Formula, System, Method, Remark, ΔE for O transfer (film → electrode) [eV]
IrAl(110)/Pca2_1-ZrO2(001)/IrAl(110) heterostructure under short-circuit boundary conditions, "8 cation planes thick, CsCl-type IrAl strained to fit the film, abrupt single-domain model, polarization counted from cubic fluorite, polarized from bottom to top, with one O moved from the film's outermost layer into the electrode at the bottom interface, one per 80 Å², neutral cell", PBEsol on r2SCAN+rVV10 geometries, the same calculation in r2SCAN+rVV10 missed its lab check; an electrode reconstructed, 2.29
a shorted capacitor of polar (Pca21) Hf0.5Zr0.5O2 (001) between Cr(110) electrodes, "8 cation planes thick, ordered alloy, bcc Cr strained to fit the film, abrupt single-domain model, polarization counted from cubic fluorite, polarized from bottom to top, with one O moved from the film's outermost layer into the electrode at the top interface, one per 79 Å², neutral cell", PBEsol on r2SCAN+rVV10 geometries, the same calculation in r2SCAN+rVV10 missed its lab check; the electrode is strained by up to 5.4%, 2.65
NiSi2(110)/Pca2_1-HfO2(001)/NiSi2(110) heterostructure under short-circuit boundary conditions, "8 cation planes thick, fluorite-type NiSi2 strained to fit the film, abrupt single-domain model, polarization counted from cubic fluorite, polarized from bottom to top, with one O moved from the film's outermost layer into the electrode at the bottom interface, one per 79 Å², neutral cell", PBEsol on r2SCAN+rVV10 geometries, the same calculation in r2SCAN+rVV10 missed its lab check, 2.52
ferroelectric Pca2_1 HfO2(001) film sandwiched between O-terminated IrO2(100) electrodes under short-circuit conditions, "8 cation planes thick, rutile IrO2 strained to fit the film, abrupt single-domain model, polarization counted from cubic fluorite, polarized from bottom to top, with one O moved from the film's outermost layer into the electrode at the top interface, one per 79 Å², neutral cell", LDA on r2SCAN+rVV10 geometries, the same calculation in r2SCAN+rVV10 missed its lab check; the electrode is strained by up to 5.1%; the film became distorted at an interface, 6.07
zero-bias MIM junction of FE HfO2(001) (Pca2_1) with Ir(110) on both sides, "8 cation planes thick, fcc Ir strained to fit the film, abrupt single-domain model, polarization counted from cubic fluorite, polarized from bottom to top, with one O moved from the film's outermost layer into the electrode at the top interface, one per 79 Å², neutral cell", PBEsol with a finer k-mesh on r2SCAN+rVV10 geometries, the same calculation in r2SCAN+rVV10 missed its lab check; an electrode reconstructed; the defect may be spread over several sites, 4.63
zero-bias MIM junction of FE Hf0.5Zr0.5O2(001) (Pca2_1) with Ta(110) on both sides, "8 cation planes thick, ordered alloy, bcc Ta strained to fit the film, abrupt single-domain model, polarization counted from cubic fluorite, polarized from bottom to top, with one O moved from the film's outermost layer into the electrode at the top interface, one per 79 Å², neutral cell", RPBE on r2SCAN+rVV10 geometries, the same calculation in r2SCAN+rVV10 missed its lab check, 1.42